Calculated properties

- triclinic C₂₀H₁₂ClO₂PS (P-1, #2): r²SCAN+rVV10 shifted to the HSE06 gap n(0) 1.95, electronic dielectric constant 3.82, index of refraction n for 589 nm light 2.05, zero-frequency electronic birefringence Δn(0) 0.453, birefringence (λ = 589 nm) 0.534, V-number 13
- orthorhombic Li₅SbSe₄ (Immm, #71): r²SCAN shifted to the HSE06 gap n(0) 2.74, electronic dielectric constant 7.50, index of refraction n for 589 nm light 3.14, zero-frequency electronic birefringence Δn(0) 0.128, birefringence (λ = 589 nm) 0.228, direct absorption edge (α = 1 μm⁻¹) 1.90 eV
- tetragonal Sr₃Si₄ (P4₂/mnm, #136): r²SCAN shifted to the HSE06 gap n(0) 4.13, electronic dielectric constant 17.1, index of refraction n for 589 nm light 3.71, zero-frequency electronic birefringence Δn(0) 0.125, birefringence (λ = 589 nm) 0.041, direct absorption edge (α = 1 μm⁻¹) 0.65 eV
- orthorhombic MgV₂O₆ (Amm2, #38): r²SCAN shifted to the HSE06 gap n(0) 1.92, electronic dielectric constant 3.67, index of refraction n for 589 nm light 1.98, zero-frequency electronic birefringence Δn(0) 0.166, birefringence (λ = 589 nm) 0.189, V-number 20
- monoclinic K₃RhCl₆ (P2₁/c, #14): r²SCAN+rVV10 shifted to the HSE06 gap n(0) 1.80, electronic dielectric constant 3.24, index of refraction n for 589 nm light 1.85, zero-frequency electronic birefringence Δn(0) 0.013, birefringence (λ = 589 nm) 0.016, V-number 22
- tetragonal Li₂BaPaF₈ (I-4, #82): r²SCAN shifted to the HSE06 gap n(0) 1.49, electronic dielectric constant 2.22, index of refraction n for 589 nm light 1.50, zero-frequency electronic birefringence Δn(0) 0.019, birefringence (λ = 589 nm) 0.020, V-number 86
- ZnNiCr4S8 (F-43m): r²SCAN shifted to the HSE06 gap n(0) 2.98, electronic dielectric constant 8.88, index of refraction n for 589 nm light 3.49, direct absorption edge (α = 1 μm⁻¹) 1.81 eV, calculated absorption onset relative to the band gap 0.44 eV, direct absorption edge (α = 10 μm⁻¹) 1.85 eV
- Au2F5 (P-1): r²SCAN shifted to the HSE06 gap n(0) 2.19, electronic dielectric constant 4.79, index of refraction n for 589 nm light 2.63, zero-frequency electronic birefringence Δn(0) 0.571, birefringence (λ = 589 nm) 0.926, direct absorption edge (α = 1 μm⁻¹) 1.78 eV
- rhombohedral Ba₄RhO₆ (R-3c, #167): r²SCAN shifted to the HSE06 gap n(0) 2.28, electronic dielectric constant 5.18, index of refraction n for 589 nm light 1.84, zero-frequency electronic birefringence Δn(0) 0.137, birefringence (λ = 589 nm) 0.092, direct absorption edge (α = 1 μm⁻¹) 1.57 eV
- KSbO(OH)4 (P-1): r²SCAN shifted to the HSE06 gap n(0) 1.62, electronic dielectric constant 2.64, index of refraction n for 589 nm light 1.64, zero-frequency electronic birefringence Δn(0) 0.022, birefringence (λ = 589 nm) 0.023, V-number 57
- wurtzite MnSe: r²SCAN shifted to the HSE06 gap n(0) 2.36, electronic dielectric constant 5.57, index of refraction n for 589 nm light 2.51, zero-frequency electronic birefringence Δn(0) 0.042, birefringence (λ = 589 nm) 0.058, V-number 12 [lab value: MnSe (Fm-3m): refractive index 2.83 (long-wavelength limit, n infinity); MnSe (α, Fm-3m): electronic permittivity 8 (between 0.1 and 1.0 eV, infrared reflectivity dispersion analysis)]
- orthorhombic Cu₂CdGeTe₂S₂ (Fmm2, #42): r²SCAN shifted to the HSE06 gap n(0) 3.15, electronic dielectric constant 9.91, index of refraction n for 589 nm light 3.59, zero-frequency electronic birefringence Δn(0) 0.209, birefringence (λ = 589 nm) 0.747, direct absorption edge (α = 1 μm⁻¹) 0.92 eV
- triclinic Cu₃AuS₂ (P1, #1): r²SCAN shifted to the HSE06 gap n(0) 3.08, electronic dielectric constant 9.48, index of refraction n for 589 nm light 3.66, zero-frequency electronic birefringence Δn(0) 0.537, birefringence (λ = 589 nm) 0.868, direct absorption edge (α = 1 μm⁻¹) 1.77 eV
- triclinic C₇H₈AuBrN₂ (P-1, #2): r²SCAN+rVV10 shifted to the HSE06 gap n(0) 1.86, electronic dielectric constant 3.47, index of refraction n for 589 nm light 1.91, zero-frequency electronic birefringence Δn(0) 0.154, birefringence (λ = 589 nm) 0.169, V-number 23
- monoclinic AgCuTiSe₃ (P2₁/m, #11): r²SCAN shifted to the HSE06 gap n(0) 3.73, electronic dielectric constant 13.9, index of refraction n for 589 nm light 3.98, zero-frequency electronic birefringence Δn(0) 0.788, birefringence (λ = 589 nm) 0.922, direct absorption edge (α = 1 μm⁻¹) 0.88 eV
- orthorhombic CsBi₃S₅ (Pnma, #62): r²SCAN+rVV10 shifted to the HSE06 gap n(0) 3.03, electronic dielectric constant 9.19, index of refraction n for 589 nm light 3.57, zero-frequency electronic birefringence Δn(0) 0.136, birefringence (λ = 589 nm) 0.108, direct absorption edge (α = 1 μm⁻¹) 2.20 eV
- ZnTcF6 (R-3): r²SCAN shifted to the HSE06 gap n(0) 1.62, electronic dielectric constant 2.61, index of refraction n for 589 nm light 1.63, zero-frequency electronic birefringence Δn(0) 0.011, birefringence (λ = 589 nm) 0.012, V-number 48
- orthorhombic RaAl₂S₄ (Cccm, #66): r²SCAN+rVV10 shifted to the HSE06 gap n(0) 2.03, electronic dielectric constant 4.12, index of refraction n for 589 nm light 2.08, zero-frequency electronic birefringence Δn(0) 0.033, birefringence (λ = 589 nm) 0.036, V-number 28
- Tl2YScTe4 (P2/m): r²SCAN+rVV10 shifted to the HSE06 gap n(0) 3.10, electronic dielectric constant 9.61, index of refraction n for 589 nm light 3.77, zero-frequency electronic birefringence Δn(0) 0.104, birefringence (λ = 589 nm) 0.087, direct absorption edge (α = 1 μm⁻¹) 1.85 eV
- trigonal Ac₂ONF (P3m1, #156): r²SCAN shifted to the HSE06 gap n(0) 2.17, electronic dielectric constant 4.72, index of refraction n for 589 nm light 2.25, zero-frequency electronic birefringence Δn(0) 0.091, birefringence (λ = 589 nm) 0.109, V-number 19
- monoclinic C₁₇H₁₇NO (P2₁, #4): r²SCAN+rVV10 shifted to the HSE06 gap n(0) 1.86, electronic dielectric constant 3.46, index of refraction n for 589 nm light 1.95, zero-frequency electronic birefringence Δn(0) 0.236, birefringence (λ = 589 nm) 0.319, V-number 12
- trigonal NaLi₂YSb₂ (P-3m1, #164): r²SCAN shifted to the HSE06 gap n(0) 3.36, electronic dielectric constant 11.3, index of refraction n for 589 nm light 4.64, zero-frequency electronic birefringence Δn(0) 0.004, birefringence (λ = 589 nm) 1.721, direct absorption edge (α = 1 μm⁻¹) 1.35 eV
- rhombohedral In₃CrF₆ (R-3, #148): r²SCAN+U shifted to the HSE06 gap n(0) 2.30, electronic dielectric constant 5.31, index of refraction n for 589 nm light 2.75, zero-frequency electronic birefringence Δn(0) 0.215, birefringence (λ = 589 nm) 0.412, direct absorption edge (α = 1 μm⁻¹) 2.14 eV
- Na5I4Br (I4/mmm): r²SCAN+rVV10 shifted to the HSE06 gap n(0) 1.82, electronic dielectric constant 3.31, index of refraction n for 589 nm light 1.86, zero-frequency electronic birefringence Δn(0) 0.001, birefringence (λ = 589 nm) 0.002, V-number 27
- monoclinic InAlSe₃ (C2/m, #12): r²SCAN+rVV10 shifted to the HSE06 gap n(0) 2.67, electronic dielectric constant 7.12, index of refraction n for 589 nm light 3.19, zero-frequency electronic birefringence Δn(0) 0.269, birefringence (λ = 589 nm) 0.594, direct absorption edge (α = 1 μm⁻¹) 1.88 eV
- MnTi3Sb2(PO4)6 (P1): r²SCAN+U shifted to the HSE06 gap n(0) 1.85, electronic dielectric constant 3.41, index of refraction n for 589 nm light 1.80, zero-frequency electronic birefringence Δn(0) 0.144, birefringence (λ = 589 nm) 0.119, direct absorption edge (α = 1 μm⁻¹) 1.44 eV
- rhombohedral PbBi₆PtI₁₂ (R-3, #148): r²SCAN shifted to the HSE06 gap + spin-orbit coupling n(0) 3.04, electronic dielectric constant 9.24, index of refraction n for 589 nm light 3.56, zero-frequency electronic birefringence Δn(0) 0.065, birefringence (λ = 589 nm) 0.582, direct absorption edge (α = 1 μm⁻¹) 1.32 eV
- tetragonal Ra₃Sc₂S₆ (I4/mmm, #139): r²SCAN+rVV10 shifted to the HSE06 gap n(0) 2.28, electronic dielectric constant 5.18, index of refraction n for 589 nm light 2.42, zero-frequency electronic birefringence Δn(0) 0.056, birefringence (λ = 589 nm) 0.101, direct absorption edge (α = 1 μm⁻¹) 2.91 eV
- monoclinic CaPb₂UO₆ (P2₁/c, #14): r²SCAN shifted to the HSE06 gap n(0) 2.20, electronic dielectric constant 4.84, index of refraction n for 589 nm light 2.27, zero-frequency electronic birefringence Δn(0) 0.080, birefringence (λ = 589 nm) 0.087, V-number 22
- Li6Y(BO3)3 (P21/c): r²SCAN shifted to the HSE06 gap n(0) 1.61, electronic dielectric constant 2.61, index of refraction n for 589 nm light 1.63, zero-frequency electronic birefringence Δn(0) 0.056, birefringence (λ = 589 nm) 0.058, V-number 67
- orthorhombic Rb₂AuCl (Cmcm, #63): r²SCAN+rVV10 shifted to the HSE06 gap n(0) 2.21, electronic dielectric constant 4.89, index of refraction n for 589 nm light 2.37, zero-frequency electronic birefringence Δn(0) 0.529, birefringence (λ = 589 nm) 0.317, direct absorption edge (α = 1 μm⁻¹) 1.64 eV
- monoclinic Na₉U₃Si₄O₂₀F₂ (P2/m, #10): r²SCAN+U shifted to the HSE06 gap n(0) 1.69, electronic dielectric constant 2.84, index of refraction n for 589 nm light 1.71, zero-frequency electronic birefringence Δn(0) 0.086, birefringence (λ = 589 nm) 0.085, direct absorption edge (α = 1 μm⁻¹) 4.46 eV